DFT results

## rutile SnO2 (P42/mnm), Y on Sn's site, charge +1, spin 1, about C2v symmetry, nucleus: Sn with 6 O at 2.04 to 2.09 Å, 3.66 Å from the atom with the most spin, mean of 4 alike
r2SCAN on HSE06 geometries results
remark: the isotropic part lacks core polarization
isotropic ¹¹⁹Sn hyperfine coupling a: 17.8 MHz
axial ¹¹⁹Sn hyperfine coupling b (A∥ = a + 2b): -0.57 MHz

## amorphous HfO2 with 6.7 OH per nm², Si atom (in CH3Cl2Si; bonded to C and 2 Cl, and to O of the surface) of reacted SiMeCl3 (split into CH3Cl2Si (on O) and Cl (on Hf)), coverage 0.84 per nm²
r2SCAN ΔSCF on r2SCAN+rVV10 geometries results
remark: not checked against measurements; one small patch, and a learned potential made the glass; other products may be lower
core-level Si 2p3/2 binding-energy shift (relative to Si bonded to C and 3 Cl in gaseous SiMeCl3): -1.87 eV
initial-state part of the Si 2p3/2 shift (relative to Si bonded to C and 3 Cl in gaseous SiMeCl3): -0.96 eV
final-state (screening) part of the Si 2p3/2 shift (relative to Si bonded to C and 3 Cl in gaseous SiMeCl3): -0.91 eV

## Ru(acac)3* -> Ru(CH<sub>3</sub>C(O)CHC(CH<sub>2</sub>)O)(acac)2* + H* on Ru(0001), B precoverage 23.9 per nm², 1.59 nm² cell, acac: acetylacetonate
harmonic transition-state theory on optB88-vdW//rev-vdW-DF2 results
remark: the same calculation in rev-vdW-DF2 missed its lab check on clean surfaces' barriers; the surface itself rearranges; the layer rearranges into a lower form than its reference; the search may have missed a lower arrangement of the layer; may be too fast, as any rise to the separated fragments isn't counted
log10 of the forward rate constant in s⁻¹ (200 °C): 1.3
log10 of the forward rate constant in s⁻¹ (300 °C): 3.3
log10 of the forward rate constant in s⁻¹ (400 °C): 4.8
log10 of the reaction probability per collision from the gas (300 °C): -2.1

## 4H-SiC (P63mc), vanadium (V, which isn't a vacancy) on Si's site next to interstitial H, on the quasi-cubic site of Si, net spin 1 μB at charge -1 and 2 μB at charge -2
r²SCAN results
remark: such values missed their lab check
emission width at 0 K (hole capture at charge -2): 0.39 eV

## Co (Fm-3m, #225), Mn_Co-H_i pair, 108-atom host supercell
r²SCAN results
remark: not checked against measurements; r2SCAN overstates cobalt's moment
binding energy (of the most stable configuration found, positive if they attract): 0.095 eV

## a-Sc<sub>2</sub>O<sub>3</sub>, one He atom, site of lowest insertion energy in one supercell, nearest atom of the unperturbed glass 2.06 Å from its center, tightest contact He–Sc 2.29 Å
r2SCAN on r2SCAN+rVV10 geometries results
remark: not checked against measurements; a learned potential made the glass
solution energy (from the free gas, negative if bound): 0.53 eV

## fluorinated monoclinic HfO2(-111), with 18.3 F per nm², reaction HfCl* + F* + SiCl4(g) → HfCl2* + SiFCl3(g) at a top Hf atom (originally bonded to 6 F; already out on the surface, 6.3 Å from its lattice site), in a rebuilt form of the surface, 1.31 nm² cell
RPBE//r2SCAN+rVV10 results
remark: not checked against measurements; the surface has many rebuilt forms, and lower ones may exist; the surface is metastable, as it has a lower form
reaction energy of the ligand's uptake: -0.15 eV

## NiSi<sub>2</sub> (Fm-3m, #225), Zn in solid solution, chemical potentials bounded by the elemental phases or spontaneous vacancy formation, competing compounds not considered
RPBE on r2SCAN geometries results
remark: the same calculation in r2SCAN missed its lab check; this route is in doubt
equilibrium activation energy of diffusion by Si vacancies, from its most stable site (Ni-rich): 1.52 eV
equilibrium activation energy of diffusion by Si vacancies, from its most stable site (Si-rich): 1.99 eV

## β-Si3N4(0001) with 6.0 NH2 and 6.0 NH per nm², band of the rock of NH2 bonded to Si (one mode per cell) at the reacting site before the step N-MoCl4* + NH3 → N-MoCl3(NH2)* + HCl (earlier: MoCl5 binds at N-H and loses Cl as HCl; one surface proton had also moved), 1.5 nm² cell
rev-vdW-DF2 results
remark: not checked against measurements
infrared intensity (per cell, field normal to the surface): 4.9 km/mol

## bare germanium (001) surface with a 2×1 reconstruction, band of the Ge-Si stretch of SiH2 bonded to C and Ge (one mode per cell) at the reacting site after the step SiH3CH3(g) → SiH2CH3* + H* (at the two atoms of one dimer (bare Ge and bare Ge)), computational cell 2.6 nm² in area
r2SCAN+rVV10 results
remark: not checked against measurements; the product may have lower forms
infrared intensity (per cell, field normal to the surface): 0.0 km/mol

## Si on Zn's site with added H near the interface of amorphous Al2O3 on ZnO(11-20), 2.4 Å into the ZnO from interface 1
HSE results
remark: one site in one model
net spin moment (charge state +3): 0.00 μB

## amorphous Ga-Zn oxide (Ga:Zn = 5:1), O atom (bonded to 2 Ga and 1 Zn; 2.76 Å from the defect) at an O vacancy holding two H (charge 0; as two H on metals; the missing O was bonded to 3 Ga; nearest metals Ga at 1.7 Å, Ga at 1.9 Å, Ga at 2.0 Å, Ga at 3.2 Å and Zn at 3.2 Å)
r²SCAN results
remark: not checked against measurements; a learned potential made the glass; includes a lasting rearrangement of the glass; with the core hole its sign may differ
initial-state O 1s binding-energy shift (relative to its element's mean in the defect-free film): -0.14 eV
initial-state O 1s binding-energy shift (relative to the same atom without the defect): -0.41 eV

## I loss from cyclo[CH(SiI<sub>2</sub>)CHCHCHCH]* to the surface, giving cyclo[CH(SiI)CHCHCHCH]* + I*, on Si/Ti-terminated Ti<sub>5</sub>Si<sub>3</sub>(0001)
harmonic transition-state theory on optB88-vdW//rev-vdW-DF2 results
remark: the same calculation in rev-vdW-DF2 missed its lab check on barriers; the program warned about an electronic state; the surface itself rearranges
log10 of the backward rate constant in s⁻¹ (300 °C, per site at unit coverages): -4.7

## Mo3Si (Pm-3n), Ru on Si's site, rich limits set by the pure elements or spontaneous vacancies, ignoring other compounds
r²SCAN results
remark: not checked against measurements
solution energy (Mo-rich, Ru from bulk Ru): 0.53 eV
solution energy (Si-rich, Ru from bulk Ru): 1.85 eV

## intermediate of the reaction WF<sub>6</sub> + Si(NH<sub>2</sub>)(OSiH<sub>3</sub>)<sub>3</sub> → W(NH<sub>2</sub>)F<sub>5</sub> + SiF(OSiH<sub>3</sub>)<sub>3</sub> in the gas phase, singlet, with both the old and the new bonds; second reactant: a molecular model of an amino group on oxide; surface modeled: silicon oxynitride
ωB97X-D3(BJ) results
Si-F distance (bond that the reaction forms): 1.76 Å
Si-F Mayer bond order (bond that the reaction forms): 0.65

## COOH adsorbed on Ir(111) already carrying 2.9 PF<sub>3</sub> adsorbates per square nanometre, slab area 1.03 × 10⁻¹⁴ cm² per cell
rev-vdW-DF2 results
shortest bond from adsorbate O to surface Ir: 2.18 Å
shortest bond from adsorbate C to surface Ir: 1.99 Å
longest O-C bond length within the adsorbate: 1.33 Å
O-H bond length within the adsorbate: 0.98 Å

## AlRh (Pm-3m, #221), vacancy-mediated migration of Ga, occupying the Al lattice site, associated with a missing Al atom
optB86b-vdW on r2SCAN geometries results
remark: not checked against measurements
solute-vacancy binding energy (positive if they attract): 0.11 eV

## BN (F-43m, #216), C<sub>B</sub>, defect with full tetrahedral symmetry, q = +1
PBEsol at r2SCAN's lattice results
mean distance from C to 4 N neighbours (for the defect's C): 1.505 Å

## interstitial Co in low-density vitreous SiO<sub>2</sub>, midgap Fermi level
DD-PBE0 on r2SCAN geometries results
remark: not checked against measurements; the glass is a bond-switching model; a higher charge may be more stable
most stable charge state: 1 e

## diffusion of the pair of substitutional S and a vacancy on Al sites along the (211) twin boundary in θ-CuAl2
GGA-PBEsol results
remark: not checked against measurements; a lower path may exist
migration barrier (along [01-1]): 0.69 eV
migration barrier (in the plane, perpendicular to [01-1]): 0.69 eV
migration barrier in the easiest direction minus the bulk's: -0.17 eV
migration barrier in the easiest direction minus the bulk's, plus the segregation energy: -0.74 eV

## interstitial H in amorphous In-Sn-Zn oxide (In:Sn:Zn = 1:1:1), mean over sites
HISS results
remark: a learned potential made the glass; leaves out levels buried in the valence band, so may be too shallow
filled Kohn-Sham level of H relative to the conduction band minimum (charge -1): -2.44 eV

## adsorbed Co(CO)<sub>3</sub>(NO) splitting into adsorbed Co(CO)<sub>2</sub>(NO) and adsorbed CO on the Si-terminated (111) facet of CoSi<sub>2</sub>, precovered with 2.7 N(CH<sub>3</sub>)<sub>2</sub> nm⁻², slab area 1.12 × 10⁻¹⁴ cm² per cell
rev-vdW-DF2 results
remark: this method missed its lab check on clean surfaces' barriers; any barrier to entering the layer is left out; DFT didn't follow the whole path
energy of the transition state relative to the gas-phase reactant: -0.09 eV

## SiCl<sub>4</sub>(ads) → SiCl<sub>3</sub>(ads) + Cl(ads) on Si-terminated PtSi(011), axes b < a < c, at an Pt precoverage of 10.1 nm⁻², slab area 1.58 × 10⁻¹⁴ cm² per cell
rev-vdW-DF2 results
remark: this method missed its lab check on clean surfaces' barriers; the surface itself rearranges; an adsorbed state may be short-lived
reverse activation barrier from the separately adsorbed products: 2.06 eV

## monoclinic ZrO<sub>2</sub>, Ir<sub>Zr</sub>, charge +3, spin 2, about C1 symmetry, nucleus: Ir with 6 O at 1.86 to 2.00 Å, part of the defect and with the most spin
DD-PBE0 on HSE06 geometries results
remark: transition-metal guests' couplings missed their lab check; much of the isotropic part may be the PAW potential's error; the PAW potential made test molecules' isotropic parts too large; the orbital term is left out, and may be large; the isotropic part lacks core polarization
isotropic ¹⁹³Ir hyperfine coupling a: -55.8 MHz

## [La(C<sub>3</sub>H<sub>2</sub>O<sub>4</sub>)<sub>2</sub>(H<sub>2</sub>O)<sub>7</sub>]⁻(aq), tricapped trigonal prismatic, singlet, ligand bound by 2 carboxyl O; ligand, in any protonation state: malonate
B3LYP-D4/C-PCM with 12 explicit outer waters results
mean bond length from La to the ligand's carboxyl O: 2.636 Å
mean bond length from La to water: 2.680 Å
number of hydrogen bonds donated to the outer waters: 6
number of hydrogen bonds accepted from the outer waters: 12

## the aqueous cleavage of the Si-N bond of Si(NH2)2(OH)-NHSiH3 (a cluster model of silicon nitride) by H3PO4, 1 further explicit water, etchant at 1 mol/L, associative path
ωB97M-V/C-PCM//B3LYP-D4 results
remark: this method missed its lab check; the vibrations don't confirm a saddle
Gibbs energy of the first transition state relative to the separated reactants (Si-O forms and H transfer, 25 °C): 16.4 kJ/mol

## O interstitial near the interfaces of ZrO<sub>2</sub> on SiO<sub>2</sub> on Si(001), 1.5 Å into the amorphous SiO2 from interface 3, the second interface of SiO2 with ZrO2, bonded to 1 O + 1 Si at charge 0, bonded to 2 Si at charge -2
TASK results
remark: one site in one model; one charge is only metastable; not converged with the cell's size; the same calculation in HSE06 missed its lab check
transition level above valence band of Si (0/-1): -1.10 eV
transition level above valence band of Si (0/-2): -1.22 eV
transition level above valence band of Si (-1/-2): -1.34 eV

## bare Ag(111), Mo atom (in ClMoO2; bonded to 2 O and Cl, and to Ag of the surface) of the adsorbed product of the step MoO2Cl2 → MoO2Cl* + Cl*, coverage 0.87 per nm²
r2SCAN on r2SCAN+rVV10 geometries results
remark: the product may have lower forms
Bader charge of Mo (ground state): 2.00 e
Bader charge of Mo (with the core hole, counting its charge): 1.56 e
adsorbate's gain of Bader electrons with the core hole (which overstates the charge transfer): 1.18

## bare W(110) surface, band of the C-H stretch of CH bonded to two C and Ru (5 modes per cell) at the reacting site after the step RuCp2 → Ru(C5H5)* + C5H5*, computational cell 1.1 nm² in area
rev-vdW-DF2 results
remark: not checked against measurements; the product may have lower forms
infrared intensity (per cell, field normal to the surface): 1.8 km/mol

## HfO<sub>2</sub>/SiO<sub>2</sub> (IL)/Si(001), Si atom (bonded to 3 O at 1.61 to 1.70 Å and 1 Si at 2.38 Å; 1.1 Å from the defect's centre; 1.2 Å into the amorphous SiO2 from the SiO2/HfO2 interface nearest the channel's upper face) at an O vacancy (charge 0; 1.6 Å into the amorphous SiO2 from the SiO2/HfO2 interface nearest the channel's upper face) in a stack
PBEsol ΔSCF on HSE06 geometries results
remark: atoms' shifts narrowly missed their lab check; one small model of the interface; a final state kept from drawing electrons into an empty level; the frozen core made Si's shifts 12% too large in test molecules
core-level Si 2p binding-energy shift (relative to the same atom without the defect): -0.34 eV
initial-state part of the Si 2p shift (relative to the same atom without the defect): 0.04 eV
final-state (screening) part of the Si 2p shift (relative to the same atom without the defect): -0.38 eV

## TiN/o-Hf<sub>0.5</sub>Zr<sub>0.5</sub>O<sub>2</sub>/TiN stack in short circuit ((001)-oriented Pca2_1 film, Ti-terminated (111) electrodes), 8 cation planes thick, ordered alloy, rock-salt TiN strained to fit the film, abrupt single-domain model, polarization counted from cubic fluorite, with Ru in place of the metal of the electrode's first plane at its top interface
PBEsol on r2SCAN+rVV10 geometries results
remark: not checked against measurements; such voltages were far off in lab checks, mostly with the wrong sign
built-in voltage (top electron barrier minus bottom, at zero displacement field): 1.08 V

## amorphous In-Ga-Zn oxide (In:Ga:Zn = 1:2:1), O atom (bonded to 3 Ga; 2.05 Å from the defect) at an O vacancy (charge 0; the missing O was bonded to 1 In and 3 Ga; nearest metals Ga at 1.4 Å, In at 2.0 Å, Ga at 2.3 Å, Ga at 2.6 Å and Ga at 3.5 Å)
r²SCAN results
remark: such values missed their lab check; a learned potential made the glass
quadrupole coupling C_Q of ¹⁷O: 5.77 MHz
field-gradient asymmetry η: 0.29